First-principles data

Within HSE06, Al on Hf's site next to Y on Hf's site in monoclinic HfO2 in P21/c (charge -1, spin 1/2, about C1 symmetry, nucleus: Hf with 7 O at 2.02 to 2.31 Å, 2.14 Å from the atom with the most spin) (remark: this charge is never the stable one; the isotropic part lacks core polarization) is found to have a principal component of A(¹⁷⁷Hf) with the smallest absolute value of -21.9 MHz, a hafnium-177 hyperfine interaction tensor eigenvalue with the middle absolute value of -24.0 MHz and a hafnium-177 hyperfine interaction tensor eigenvalue farthest from zero of -25.2 MHz.
Within HSE06, Mg on Hf's site next to Ta on Hf's site in HfZrO4 in Pc (polar orthorhombic phase, Hf and Zr in alternate (001) planes, charge -2, spin 1/2, about C1 symmetry, nucleus: Hf with 7 O at 2.04 to 2.27 Å, 3.8 Å from the atom with the most spin) (remark: hardly checked against measurements for such a metal; the isotropic part lacks core polarization) is found to have a principal component of A(¹⁷⁷Hf) with the smallest absolute value of 1.67 MHz, a hafnium-177 hyperfine interaction tensor eigenvalue with the middle absolute value of 1.84 MHz and a hafnium-177 hyperfine interaction tensor eigenvalue farthest from zero of 2.78 MHz.